Simulation summary

Q: What does r2SCAN+U give for TlNpO$_{3}$ in P4/mbm?
A: The absolute value of the spin moment μ$_{S}$ at the Np site (SOC included) is 1.63 μ_B.

Q: What does r2SCAN give for ScHfFe2 in Fm-3m?
A: The absolute value of the spin moment μ$_{S}$ at the Fe site (SOC included) is 2.00 μ_B.

Q: What does r2SCAN+U give for ZnFeSnF$_{6}$ in C2?
A: The absolute value of the spin moment μ$_{S}$ at the Fe site (SOC included) is 3.42 μ_B and the total spin moment (SOC included) is 4.00 μB per formula unit.

Q: What does r2SCAN+U give for Cs$_{3}$Li$_{2}$PuBr$_{8}$ in P$\bar{3}$m1?
A: The absolute value of the spin moment μ$_{S}$ at the Pu site (SOC included) is 4.63 μ_B and the total spin moment (SOC included) is 4.86 μB per formula unit.

Task: estimate the r2SCAN+rVV10 result for Pa$_{2}$IBr$_{8}$ in C2/m.
Answer: absolute value of the spin moment μ$_{S}$ at the Pa site (SOC included) 0.36 μ_B and total spin moment (SOC included) 0.80 μB per formula unit

Task: estimate the r2SCAN result for Ra$_{2}$AmSnO$_{6}$ in Fm$\bar{3}$m.
Answer: absolute value of the spin moment μ$_{S}$ at the Am site (SOC included) 4.38 μ_B and total spin moment (SOC included) 4.83 μB per formula unit

Task: estimate the r2SCAN+U result for cubic Ra₂MnWO₆ in Fm3̄m, cubic.
Answer: absolute value of the spin moment μ$_{S}$ at the Mn site (SOC included) 4.30 μ_B

Q: What does r2SCAN+U give for Fe$_{2}$HfF$_{8}$ in I$\bar{4}$2m?
A: The absolute value of the spin moment μ$_{S}$ at the Fe site (SOC included) is 3.46 μ_B.

Task: estimate the r2SCAN+rVV10 result for YbCmSe$_{3}$ in Cmcm.
Answer: absolute value of the spin moment μ$_{S}$ at the Yb site (SOC included) 0.54 μ_B, abs(m$_{s}$) on Cm (SOC) 6.59 μ_B and total spin moment (SOC included) 6.11 μB per formula unit

Q: What does r2SCAN+U give for NiSc$_{2}$NpO$_{8}$ in C2/m?
A: The absolute value of the spin moment μ$_{S}$ at the Ni site (SOC included) is 1.03 μ_B and the total spin moment (SOC included) is 1.00 μB per formula unit.

Q: What does r2SCAN give for Na$_{3}$Tl$_{2}$CaO$_{6}$ in C2/m?
A: The absolute value of the spin moment μ$_{S}$ at the O site (SOC included) is 0.16 μ_B and the total spin moment (SOC included) is 1.00 μB per formula unit.

Q: What does r2SCAN+U give for double perovskite La2CuIrO6 in P-1?
A: The absolute value of the spin moment μ$_{S}$ at the Cu site (SOC included) is 0.60 μ_B, the absolute value of the spin moment μ$_{S}$ at the Ir site (SOC included) is 0.46 μ_B and the total spin moment (SOC included) is 1.84 μB per formula unit.

Task: estimate the r2SCAN result for HfCo$_{4}$Al$_{3}$ in P4/mmm.
Answer: absolute value of the spin moment μ$_{S}$ at the Co site (SOC included) 0.88 μ_B

Task: estimate the r2SCAN result for EuPtAl$_{2}$Ge in I4mm.
Answer: absolute value of the spin moment μ$_{S}$ at the Eu site (SOC included) 6.70 μ_B

Task: estimate the r2SCAN result for MnPd9Bi2 in P4/mmm.
Answer: absolute value of the spin moment μ$_{S}$ at the Mn site (SOC included) 4.27 μ_B

Q: What does r2SCAN give for Mn$_{2}$Ir$_{5}$SiB$_{2}$ in P4/mbm?
A: The absolute value of the spin moment μ$_{S}$ at the Mn site (SOC included) is 4.05 μ_B.